Calculated properties

According to HSE12, a (11-20)-oriented surface of CoCuSnBi [P3m1] (4.1 Å film) (remark: doubtful: it includes the strain energy of another functional's geometry) has a γ_surf of 0.93 J/m^2.

At the PET-OMat-S (machine-learned potential) level, the (11-20) surface of Sr3Ni3Ga4 [R3m] (5.1 Å film) shows a γ_surf of 0.85 J/m^2.

According to r2SCAN, the (10-10) surface of Ca3NiIn3Ge2 [P-62m] (6.3 Å film) has a γ_surf of 1.04 J/m^2.

At the r2SCAN level, a (010)-oriented surface of Tl2Te3 (dithallium tritelluride) [C2/c] (6.5 Å film) shows a γ_surf of 0.19 J/m^2.

At the HSE12s level, the (110) surface of RhBi4 [P4/nbm] (6.6 Å film) (remark: doubtful: it includes the strain energy of another functional's geometry) shows a γ_surf of 0.43 J/m^2.

According to AM05, a (010)-oriented surface of ZrAuAl2 [Cmcm] (15.3 Å film) (remark: doubtful: it includes the strain energy of another functional's geometry) has a γ_surf of 1.89 J/m^2.

At the PET-OMAD-S (machine-learned potential) level, a (311)-oriented surface of BaBi3 [Pm-3m] (6.1 Å film) shows a γ_surf of 0.42 J/m^2.

According to r2SCAN, a (10-10)-oriented surface of La2Pd6Al [P-3m1] (9.9 Å film) has a γ_surf of 1.34 J/m^2.

According to r2SCAN, a (001)-oriented surface of YIrGa [Pnma] (15.4 Å film) has a γ_surf of 1.57 J/m^2.

According to HSE06, a (100)-oriented surface of AmOCl (americium oxychloride) [P4/nmm] (3.9 Å film) (remark: doubtful: it includes the strain energy of another functional's geometry) has a γ_surf of 0.33 J/m^2.

According to PET-OMat-S (machine-learned potential), a (10-10)-oriented surface of ZrRhAs [P-62m] (17.2 Å film) has a γ_surf of 1.71 J/m^2.

At the r²SCAN+D3(BJ) level, a (100)-oriented surface of Cs2PdS2 [Cmc21] (5.5 Å film) shows a γ_surf of 0.71 J/m^2.

At the PBEsol level, a (100)-oriented surface of Hg5SeTe4 [I-4] (15.3 Å film) shows a γ_surf of 0.28 J/m^2.

According to PBEsol, the (100) surface of Ti3InN [C2/m] (4.4 Å film) has a γ_surf of 1.72 J/m^2.

According to HISS, a (11-20)-oriented surface of Ba2Rh [P-3m1] (8.8 Å film) (remark: doubtful: it includes the strain energy of another functional's geometry) has a γ_surf of 0.35 J/m^2.

At the PBEsol level, a (100)-oriented surface of In4SbTe3 [I4/mmm] (6.1 Å film) shows a γ_surf of 0.20 J/m^2.

At the PBEsol level, a (10-10)-oriented surface of CaMgAl [P-62m] (6.8 Å film) shows a γ_surf of 0.96 J/m^2.

According to HSE03, the (111) surface of WAl [Fd-3m] (10.8 Å film) (remark: doubtful: it includes the strain energy of another functional's geometry) has a γ_surf of 2.28 J/m^2.

According to r²SCAN+SOC, the (010) surface of La2In [Pnma] (11.1 Å film) (remark: doubtful: it includes the strain energy of another functional's geometry) has a γ_surf of 0.81 J/m^2.

At the PBEsol level, a (100)-oriented surface of EuRh2Ge2 [I4/mmm] (4.1 Å film) shows a γ_surf of 1.58 J/m^2.

According to r²SCAN+SOC, a (001)-oriented surface of Zr5S2 [C2/c] (9.6 Å film) (remark: doubtful: it includes the strain energy of another functional's geometry) has a γ_surf of 1.69 J/m^2.

According to r2SCAN, a (110)-oriented surface of NaAlSe2 [I-42d] (11.7 Å film) has a γ_surf of 0.48 J/m^2.

According to PBEsol, the (100) surface of Cd2HgSe2Te [Imm2] (11.0 Å film) has a γ_surf of 0.26 J/m^2.

At the r2SCAN level, a (100)-oriented surface of Pt7AlGe2 [I4/mmm] (6.0 Å film) shows a γ_surf of 1.66 J/m^2.